According to PET-OMat-S (machine-learned potential), the (001) Co2Ir surface in C2/c (4.2 Å thin film) has a surface energy per unit area of 2.07 J/m^2.
At the PW91 level, the (110) surface of Mn2NiAg in P4/mmm (8.1 Å film) shows a net spin moment of 2.16 Bohr magnetons per atom.
At the DFT (r2SCAN) level, Ge5Si in Imm2 shows a ΔE_f of 0.01 eV per atom.
According to hybrid DFT (HSE06), the (010) Sc2YN3 surface in Immm (9.4 Å thin film) has a computed E_g of 1.18 eV.